First-principles data

Within rev-vdW-DF2, MoOCl3* → MoCl3* + O* on Mo(110) precovered with 7.1 CH3/nm² (1.12 nm² cell) (remark: this method missed its lab check on clean surfaces' barriers; the saddle has no imaginary mode on a rigid slab; the layer rearranges into a higher form than its reference, and a lower one may exist; further bonds break past the saddle) is found to have a transition-state energy referenced to the vapour-phase reactant of -2.23 eV and a change in transition-state energy from the clean surface, with both energies relative to the gas of 2.57 eV.